TaWS4 (space group P-6m2) was studied in r2SCAN+D3(BJ), where its volume equals 19 Å³/atom.
SnK₂MgS₄ (space group P-42m, tetragonal) was studied in OFR2 (remark: doubtful), where its harmonic average of the effective mass of holes over crystal directions equals 1.944 m0.
Within LDA, magnesium boron nitride (space group P4/mmm, tetragonal) ((100) biaxial strain, ε∥ = +1.5%, ε⊥ = 0) is found to have a strain energy per atom of 4.743 meV per atom and a direction-averaged in-plane stress σip (positive for tension) of 4.897 GPa.
CaPt5 (space group P6/mmm) was studied in r2SCAN, where its DOS within ~0.2 eV of EF equals 0.563 states/eV per atom.
Heusler GaFe₂Ti (biaxially strained by -0.75% in the (001) plane) was studied in PBEsol, where its computed VBM–CBM gap equals 0.0 eV.
Within PBEsol, SnMn₂YSi (space group I4mm, tetragonal) (remark: not the ground state) is found to have a formation energy from the elements of -0.4 eV atom⁻¹.
Within AM05, Au₄Cu₅Ti (space group C2/m, monoclinic) (remark: doubtful: it includes the strain energy of another functional's geometry) is found to have a formation energy from the elements of -0.1 eV atom⁻¹.
C₆H₂₈N₆S₆Ge₂ (space group P-1, triclinic) was studied in mBEEF (remark: doubtful), where its harmonic average of the effective mass of holes over crystal directions equals 7.901 m0.
CuYO₃ (space group R-3c, rhombohedral) (biaxially strained by +0.8% in the (0001) plane) was studied in r2SCAN, where its volume equals 11 Å³/atom.
Within r2SCAN, Ca2N2Br (space group C2/c) (+0.5% biaxial strain in the (010) plane) is found to have a longest Ca–X distance (X = first-shell neighbor) of 2.722 Å and an out-of-plane strain normal to (010) of -0.451 %.
Within vdW-DF-C09, HfNb2MoC4 (space group C2/m) (+0.75% uniaxial strain along [001]) is found to have a DOS within ~0.2 eV of EF of 0.422 states/eV per atom, a strain energy per atom of 0.811 meV per atom and a uniaxial stress σ (positive in tension) of 3.060 GPa.
kesterite copper zinc silicon sulfide (space group I-4, tetragonal) was studied in WC, where its Hill shear modulus equals 35.49 GPa, its polycrystalline Young's modulus (Hill) equals 94.80 GPa, its elastic stiffness coefficient c11 equals 126.7 GPa, its elastic stiffness coefficient c12 equals 80.62 GPa and its elastic stiffness coefficient c13 equals 81.16 GPa.